{"compound": "ZrCrSb", "space_group": "Pnma, orthorhombic", "system": "[010] axis strained uniaxially by +1.6%", "method": "HSE06", "calculated E_g [eV]": 0.00}
{"compound": "FeCoAl", "space_group": "I4mm", "method": "PBEsol+DMFT", "highest long-lived on-site d-electron moment in the paramagnetic (PM) phase [Bohr magnetons]": 1.544, "maximum equal-time d-shell moment [Bohr magnetons]": 2.173}
{"compound": "MgRhCo2C", "space_group": "P4/mmm, tetragonal", "system": "ε_biax = +1.5% in the (001) plane", "method": "SevenNet-0 (machine-learned potential)", "mean atomic volume [Å3/atom]": 12.0}
{"compound": "Cd3Al2O6", "space_group": "R3m, rhombohedral", "method": "MACE-MPA-0 (machine-learned potential)", "formation enthalpy [eV/atom]": -1.87}
{"compound": "NaBaTiBiO6", "space_group": "F-43m", "system": "-0.5% biaxial strain in the (001) plane", "method": "BLYP", "remark": "doubtful", "direction-averaged hole mass m_h (harmonic mean) [mₑ]": 1.370}
{"compound": "BaLa2O4", "space_group": "Cmcm", "method": "HSE06", "calculated direct gap E_g,dir [eV]": 3.932}
{"compound": "Fe2Co", "space_group": "P-3m1, trigonal", "method": "HSE12s", "magnetization M [μB/atom]": 2.64}
{"compound": "Sr2WTiO6", "space_group": "C2/m, monoclinic", "system": "[100] axis strained uniaxially by -1.6%", "method": "r2SCAN", "near-Fermi-level density of states (DOS, window half-width ≈ 0.2 eV) [states/eV per atom]": 0.284, "strain energy E_s [meV per atom]": 2.562, "longitudinal stress in uniaxial tension (+) or compression (−) [GPa]": -4.001}
{"compound": "MoO2", "space_group": "Pa-3, cubic", "system": "+2.4% [001]/[110] shear strain", "method": "r2SCAN", "mean nearest-neighbour (NN) spacing [Å]": 2.035, "shortest bond length from Mo to its first coordination sphere [Å]": 2.029, "largest Mo–ligand distance in the first coordination shell [Å]": 2.065}
{"compound": "Rb2BaZn2S4", "space_group": "C2/m", "method": "LDA", "remark": "doubtful: it includes the strain energy of another functional's geometry", "formation enthalpy [eV/atom]": -1.31}
{"compound": "Zr3Ta3Ir2", "space_group": "Pmm2, orthorhombic", "method": "HSE06", "calculated E_g [eV]": 0.00}
{"compound": "WIrCu4", "space_group": "F-43m, cubic", "method": "mBEEF", "formation enthalpy [eV/atom]": 0.16}